Relaxed structures from a DFT study of perovskite BaZrO3 with 1 Si for Zr in 8 formula units; stress-free

They can include metastable forms, forms that only their symmetry keeps from distorting, and reference structures, such as a clean host or a free molecule. Many lattices were held, and may come from another functional. Learned potentials proposed many of the starting structures, and made any amorphous part.

A crystal, started in the perovskite structure (8 Ba, 24 O, 1 Si and 7 Zr atoms), relaxed in PBEsol with the lattice free:
40
Lattice="8.2712 0.0032 -0.0032 0.0032 8.2695 0.0032 -0.0032 0.0032 8.2563" pbc="T T T"
O 6.333 4.132 1.896
O 4.176 6.137 1.911
O 2.19 0.011 2.004
O 0.068 1.991 2.008
Zr 2.117 2.065 2.119
O 4.174 2.137 2.068
Zr 6.253 2.079 2.053
O 2.052 4.117 2.075
Zr 2.109 6.202 2.057
Zr 6.255 6.204 2.055
O 6.171 0.014 2.209
O 0.058 6.28 2.22
Ba 4.156 0.028 4.148
O 6.306 2.211 4.129
O 6.106 6.056 4.131
O 2.263 6.215 4.134
Ba 0.064 0.058 4.162
Ba 0.08 4.109 4.18
Ba 4.128 4.117 4.171
O 2.106 2.029 4.254
O 6.28 0.016 6.032
O 0.067 6.17 6.047
O 4.056 2.044 6.146
O 2.142 3.939 6.145
O 2.116 0.13 6.196
O 0.244 2.066 6.195
Si 2.078 2.107 6.215
Zr 6.181 2.07 6.18
Zr 6.253 6.205 6.193
Zr 2.117 6.274 6.186
O 6.254 4.121 6.323
O 4.173 6.205 6.32
O 2.154 2.08 8.053
Ba 4.141 0.045 8.238
Ba 0.089 0.07 8.21
O 6.236 1.923 8.228
Ba 0.094 4.081 8.195
Ba 4.109 4.098 8.219
O 1.981 6.152 8.232
O 6.399 6.372 8.241

A crystal, started in the perovskite structure (Ba8Zr7SiO24), relaxed in r2SCAN+rVV10 with the lattice free:
{"group": "Cm", "cell": {"a": 11.738, "b": 11.733, "c": 8.298, "beta": 90.03}, "sites": [["Ba", "2a", 0.0046, 0, 0.0081], ["Ba", "2a", 0.0066, 0, 0.4944], ["Ba", "2a", 0.4953, 0, 0.4988], ["Ba", "2a", 0.4981, 0, 0.0028], ["Ba", "4b", 0.2487, 0.2466, 0.0056], ["Ba", "4b", 0.2487, 0.2441, 0.4963], ["O", "2a", 0.2498, 0.5, 0.4991], ["O", "2a", 0.2512, 0.5, 0.0014], ["O", "2a", 0.2531, 0, 0.4735], ["O", "2a", 0.2531, 0, 0.0147], ["O", "4b", 0.0022, 0.2486, 0.0014], ["O", "4b", 0.0029, 0.2492, 0.4975], ["O", "4b", 0.1249, 0.3745, 0.7512], ["O", "4b", 0.1266, 0.3729, 0.2487], ["O", "4b", 0.1274, 0.124, 0.7474], ["O", "4b", 0.1403, 0.1129, 0.2476], ["O", "4b", 0.3696, 0.1166, 0.248], ["O", "4b", 0.3755, 0.124, 0.747], ["O", "4b", 0.3762, 0.3744, 0.7496], ["O", "4b", 0.3785, 0.3751, 0.2501], ["Si", "2a", 0.2446, 0, 0.2563], ["Zr", "2a", 0.2509, 0.5, 0.7499], ["Zr", "2a", 0.2511, 0.5, 0.2511], ["Zr", "2a", 0.2511, 0, 0.7604], ["Zr", "4b", 0.0004, 0.2493, 0.7498], ["Zr", "4b", 0.4958, 0.2447, 0.2498]]}

A crystal, started in the perovskite structure (8 Ba, 24 O, 1 Si and 7 Zr atoms), relaxed in LDA with the lattice free:
40
Lattice="8.1973 0.0057 -0.0057 0.0057 8.1982 0.0061 -0.0057 0.0061 8.1981" pbc="T T T"
O 6.367 4.096 1.884
O 4.144 5.993 1.876
O 2.249 0.014 2.001
O 0.063 1.894 2.008
Zr 2.099 2.051 2.049
Zr 6.198 2.055 2.037
Zr 2.102 6.15 2.043
Zr 6.201 6.153 2.04
O 4.135 2.205 2.069
O 1.949 4.087 2.076
O 6.03 0.012 2.191
O 0.061 6.307 2.212
Ba 4.107 0.048 4.139
Ba 0.088 0.053 4.13
O 6.233 2.203 4.1
Ba 0.08 4.073 4.124
Ba 4.097 4.064 4.136
O 6.041 5.991 4.098
O 2.255 6.18 4.106
O 2.072 2.027 4.246
O 6.225 0.02 5.983
O 0.063 6.112 5.992
O 3.986 2.028 6.112
Si 2.096 2.057 6.143
Zr 6.195 2.057 6.137
O 2.122 3.941 6.115
Zr 2.099 6.161 6.143
Zr 6.198 6.156 6.141
O 2.07 0.16 6.161
O 0.206 2.076 6.164
O 6.164 4.093 6.289
O 4.135 6.189 6.292
O 2.12 2.077 8.027
Ba 0.096 0.047 8.147
Ba 0.09 4.059 8.139
Ba 4.099 4.054 8.148
Ba 4.113 0.039 8.158
O 6.157 1.909 8.173
O 1.944 6.12 8.178
O 6.356 6.322 8.181
